First-principles data

Formula & Space group & Case & Method & Result \\
\hline
CdSnSeTe & R3m & - & MACE-MPA-0 (machine-learned potential) & elastic modulus C$_{44}$ 13.39 GPa; Poisson's ratio (Voigt–Reuss–Hill average) 0.337; v$_L$ (polycrystal) 3.012 km/s; transverse elastic wave velocity in the polycrystal 1.493 km/s; θ$_D$ from elastic constants 163.6 K \\
ThFe$_2$ & Fd$\bar{3}$m & at the lattice parameters of ThOs$_2$ & DFT (PBEsol) & elastic modulus C$_{44}$ 25.30 GPa; maximum local spin moment 2.083 μ_B; Poisson's ratio (Voigt–Reuss–Hill average) 0.333; v$_L$ (polycrystal) 3.045 km/s; transverse elastic wave velocity in the polycrystal 1.522 km/s; θ$_D$ from elastic constants 192.0 K \\
Li$_2$Cu$_2$SnS$_4$ & I$\bar{4}$2m & - & PET-OMat-S (machine-learned potential) & elastic modulus C$_{44}$ 19.92 GPa \\
BaHfO$_2$ & R3m & - & SevenNet-0 (machine-learned potential) & elastic modulus C$_{44}$ 23.40 GPa; Poisson's ratio (Voigt–Reuss–Hill average) 0.377; v$_L$ (polycrystal) 3.898 km/s; transverse elastic wave velocity in the polycrystal 1.732 km/s; θ$_D$ from elastic constants 212.6 K \\